DFT results

| formula | system | functional | remark | result |
|---|---|---|---|---|
| Sc-doped polar orthorhombic Hf0.75Zr0.25O2 (Pca2₁) with Sc on 12.5% of cation sites and charge-compensating vacancies on 3.12% of O sites | stress-free, one quasi-random Hf21Zr7Sc4O62 cell, single domain, axis 1 the long one and 3 along the polarization as counted from fluorite | r2SCAN meta-GGA | not checked against measurements | piezoelectric stress coefficient e31 -0.35 C/m²; piezoelectric stress coefficient e32 -1.29 C/m²; piezoelectric stress coefficient e15 0.03 C/m²; piezoelectric stress coefficient e24 0.68 C/m² |
| wurtzite GaN with Li on 16.7% of the cation sites and Ta on 16.7% of the cation sites | stress-free, one quasi-random Ga32Li8Ta8N48 cell, single domain | DFT-LDA | not checked against measurements; the gap is narrow, which makes responses unsure | piezoelectric stress coefficient e31 -0.41 C/m²; piezoelectric stress coefficient e15 -0.27 C/m²; effective piezoelectric stress coefficient e31,f of a clamped film -1.13 C/m² |